crystal & space group & case & functional & remark & result & measured \\
\hline
NbRb$_3$SeTe$_3$ & R3m & +1.2% biaxial strain in the (0001) plane & DFT (r2SCAN) & - & static dielectric constant 9 & - \\
CuNbRu$_2$ & Fm$\bar{3}$m & - & DFT (PBEsol) & - & ρ$_{calc}$ 10.69 g/cm^3; nearest-neighbor distance averaged over all atoms 2.625 angstrom; lattice constant a 6.063 angstrom; average Cu-site bond length (8 nearest neighbors) 2.625 angstrom & - \\
ordered In$_{0.5}$Ga$_{0.5}$Se & C2/c & - & MACE-MPA-0 (machine-learned potential) & - & G$_{VRH}$ 9.63 GPa; VRH-averaged elastic modulus E 24.38 GPa; isotropic Poisson ratio (VRH) 0.266; longitudinal sound speed in the polycrystalline material 2.451 km/s; v$_t$ (polycrystal) 1.384 km/s; Debye temperature Θ$_D$ from the average sound velocity 150.4 K & - \\
CdMgO$_6$Zn$_4$ & Pmm2 & - & DFT (r2SCAN) & - & computed smallest valence-to-conduction band gap at the same k-point 1.031 eV & - \\
OPb & Pnma & at 1 GPa & r2SCAN+rVV10 & doubtful & longest O bond length in the first coordination shell 2.372 angstrom & - \\
ScInO & R-3m & - & DFT (r2SCAN) & - & cell volume per atom 18 Å³ per atom & - \\
Al$_4$NP$_2$Sb & P3m1 & - & DFT (r2SCAN) & - & ρ$_{calc}$ 3.221 g/cm^3; nearest-neighbor distance averaged over all atoms 2.232 angstrom; lattice constant a 3.797 angstrom; cell length c 12.62 angstrom; mean radius of the first coordination shell around the aluminum site 2.324 angstrom & - \\
HgS & R3m & - & revPBE0 & - & computed smallest valence-to-conduction band gap at the same k-point 1.130 eV & HgS (cinnabar (alpha), P3121): band gap 2.1 eV (direct) \\
AuCuSr$_2$ & Fm$\bar{3}$m & - & vdW-DF-cx & - & density of electronic states g(E) within roughly 0.2 eV on either side of the Fermi level 0.725 states/eV per atom; mean Fermi speed 5.883 10⁵ m/s; G$_{VRH}$ 22.73 GPa; VRH-averaged elastic modulus E 58.10 GPa; C$_{11}$ 69.16 GPa; C$_{12}$ 30.85 GPa & - \\
ordered Ba$_{0.5}$Sr$_{0.5}$AgP$_{0.5}$As$_{0.5}$ & Imm2 & - & DFT (r2SCAN) & - & formation enthalpy -0.9 eV/atom & - \\
Mo$_3$TaTi$_2$ & P3m1 & - & DFT (r2SCAN) & - & product of resistivity and electron mean free path along the c direction 8.225 10⁻¹⁶ Ω m² & - \\
BCuSeTe & Cc & - & hybrid DFT (HSE06) & - & bulk elastic modulus 82 GPa & - \\
NTaZr$_3$ & Pm$\bar{3}$m & - & SG4 & - & formation enthalpy -0.7 eV/atom & - \\
Br$_3$ClK$_2$Pd & Amm2 & - & PBEsol+DMFT & - & highest long-lived on-site d-electron moment in the paramagnetic (PM) phase 0.007 μB; maximum short-time (τ = 0) d-shell moment 0.803 μB & - \\
CuIr$_3$ & P4/mmm & - & r2SCAN+SOC & - & cell volume per atom 14 Å³ per atom & - \\
AgAlMg & Imma & - & hybrid DFT (HSE06) & - & cell volume per atom 18 Å³ per atom & - \\
D022 HfAl3 & I4/mmm & - & HISS & - & computed electronic band gap 0.0 eV & - \\
NPtScTi$_2$ & I4/mcm & - & SevenNet-0 (machine-learned potential) & - & cell volume per atom 15 Å³ per atom & - \\
SrPdF6 & Fm-3m & +2% biaxial strain in the (001) plane & DFT (PBEsol) & - & energy relative to the unstrained structure 6.134 meV atom⁻¹; average in-plane stress (tensile positive) 2.322 GPa & - \\
ordered HfS$_{1.5}$Te$_{0.5}$ & P3m1 & - & rVV10 & - & C$_{33}$ 42.62 GPa; C$_{44}$ 9.76 GPa; isotropic Poisson ratio (VRH) 0.245 & - \\
NiRhSc$_2$ & P4/mmm & - & optB86b-vdW & - & cell volume per atom 16 Å³ per atom & - \\
ordered Pd$_5$Mg$_{0.5}$Zn$_{0.5}$ & C2/m & - & hybrid DFT (HSE06) & - & density of electronic states g(E) within roughly 0.4 eV on either side of the Fermi level 0.784 states/eV per atom & - \\
BiCl$_6$K$_2$Li & R3 & - & DFT (r2SCAN) & - & frequency of the lowest Γ-point optical mode (negative values denote imaginary frequencies) 13.38 cm⁻¹ & - \\
Ag$_8$Pd & I4/mmm & - & MACE-MPA-0 (machine-learned potential) & without LO-TO splitting & highest optical phonon frequency at Γ 138 cm⁻¹ & - \\
SSe$_2$Sr$_3$ & P$\bar{3}$m1 & - & DFT (PBEsol) & - & frequency of the lowest Γ-point optical mode (negative values denote imaginary frequencies) 80.17 cm⁻¹; ⟨ε$_∞$⟩ 5.223; direction-averaged lattice contribution to the thermal conductivity at 300 K 7.269 W/m-K; 300 K lattice thermal conductivity (LTC) transverse to the c axis 7.278 W/m-K; lattice thermal conductivity in the c direction at 300 K 7.251 W/m-K; orientation-averaged phonon thermal conductivity at 300 K for isotopically pure material 7.449 W/m-K & - \\
Ca$_2$In$_3$MgZn$_4$ & C222 & - & hybrid DFT (HSE06) & - & computed electronic band gap 0.0 eV & - \\
KYSSe & R3m & - & PBEsol+D3(BJ)+SOC & - & computed smallest valence-to-conduction band gap at the same k-point 2.489 eV & - \\
O$_5$Sc$_2$SeSr$_3$ & P4/mmm & - & DFT (PBEsol) & doubtful: two programs disagree under PBEsol & linear birefringence (e-ray index minus o-ray index) -0.012 & - \\
Bi$_3$O$_2$SbSe$_4$ & Cm & - & DFT (PBEsol) & - & v$_t$ (polycrystal) 1.626 km/s; Debye temperature Θ$_D$ from the average sound velocity 187.8 K & - \\
Al$_4$Nb$_4$V$_3$W & P2/m & - & N12 & - & density of electronic states g(E) within roughly 0.4 eV on either side of the Fermi level 0.848 states/eV per atom; formation energy referenced to the Imma phases of NbVAl and NbWAl -1.148 meV atom⁻¹ & - \\
C$_2$F$_4$S$_2$ & P2$_1$/c & - & evGW0@r2SCAN & - & computed smallest valence-to-conduction band gap at the same k-point 6.689 eV & - \\
AsBiLu$_2$O$_8$ & C2 & -1.2% biaxial strain in the (001) plane & hybrid DFT (HSE06) & - & computed smallest valence-to-conduction band gap at the same k-point 3.195 eV & - \\